At the r²SCAN level, Sr3PdO4 (Pmm2) shows a formation enthalpy of -2.41 eV/atom.